Ca2ZnSi in Fm-3m, no. 225 by PET-OMat-S (machine-learned potential) → bulk modulus B_0 39 GPa
W2CoNiSi2 in R-3m, no. 166 by PET-OMat-S (machine-learned potential) → bulk modulus B_0 186 GPa
Mo3Pt4Co in Cmm2, no. 35 by HSE06 → bulk modulus B_0 280 GPa
Ta2Ir5RuAl4 in I4/mmm by MACE-MPA-0 (machine-learned potential) → bulk modulus B_0 261 GPa